Simulation summary

tetragonal CuAl2AsSe2 in I-4m2 was studied in r²SCAN, where its lattice thermal conductivity along the most conductive direction at room temperature (BTE, r2SCAN) equals 9.98 W/m-K. tetragonal AgZn2GaSe4 in I-42m was studied in a photodiode's simulation (drift-diffusion, with HSE06's gap and carriers and r2SCAN's spectrum) (remark: for evenly absorbed light, since the calculation absorbs none), where its photodetector bandwidth equals 4.30 GHz and its saturation current density J_sat equals 691.7 A/cm².